Computed values

Si3Ge:Te (P-4m2, [Te] = 1.9×10²⁰ cm⁻³, 0.521% of Si sites), ordered alloy, periodic neutral dopants, 2Si+2Ge neighbor site, undoped r2SCAN lattice parameters, site sym. mm2 by r²SCAN (remark: not checked against measurements; another form is close in energy, and other methods may prefer it) -> mean nearest-neighbor distance of Te 2.689 Å, shortest nearest-neighbor distance of Te 2.654 Å, longest nearest-neighbor distance of Te 2.725 Å, displacement of Te from the lattice site 0.00 Å, mean nearest-neighbor distance of the replaced atom in the undoped host 2.379 Å